DFT-r2SCAN run on TaGeSi [P4/nmm] finished: unscreened Drude plasma frequency ħω_p = 4.21 eV, minimum unscreened ħω_p over polarizations = 3.01 eV, lowest plasmon energy = 19.56 eV, fraction of incident sunlight absorbed by an opaque specimen = 52 %, visible light transmission (VLT) through a 10 nm film = 27 %, hyperbolic spectral bandwidth Δ(ħω) = 0.00 eV
DFT-r2SCAN run on Sc4PdPt2 [R-3m] finished: unscreened Drude plasma frequency ħω_p = 3.41 eV, minimum unscreened ħω_p over polarizations = 3.26 eV, lowest plasmon energy = 11.75 eV, plasmonic figure of merit −ε′/ε″ at 633 nm = 0.32, fraction of incident sunlight absorbed by an opaque specimen = 47 %, visible light transmission (VLT) through a 10 nm film = 43 %
DFT-r2SCAN run on ScFeGa [Imma] finished: unscreened Drude plasma frequency ħω_p = 3.83 eV, minimum unscreened ħω_p over polarizations = 3.07 eV, lowest plasmon energy = 15.50 eV, plasmonic figure of merit −ε′/ε″ at 633 nm = 0.13, fraction of incident sunlight absorbed by an opaque specimen = 43 %, visible light transmission (VLT) through a 10 nm film = 30 %
DFT-r2SCAN run on MnNi9Al2 [P4/mmm] finished: unscreened Drude plasma frequency ħω_p = 4.33 eV, minimum unscreened ħω_p over polarizations = 3.89 eV, lowest plasmon energy = 13.12 eV, plasmonic figure of merit −ε′/ε″ at 633 nm = 0.28, fraction of incident sunlight absorbed by an opaque specimen = 35 %, visible light transmission (VLT) through a 10 nm film = 18 %